amorphous SiO2 with 4.1 OH per nm², loss peak (mostly the O-H stretch of hydrogen-bonded OH bonded to Hf and Si) in the infrared difference spectrum (after less before, reacting groups only, field normal to the surface, 20 cm-1 line width) of the step O-H* + O-Hf(OH)3* → (O)2Hf(OH)2* + H2O (earlier: HfCl4 binds at O-H and loses Cl as HCl, then H2O replaces the grafted group's Cl with OH, releasing HCl (three times)), 1.5 nm² cell by r2SCAN+rVV10 (remark: such values missed their lab check in r2SCAN+rVV10; one small patch, and a learned potential made the glass; the product may have lower forms) -> harmonic vibrational frequency 3493 cm-1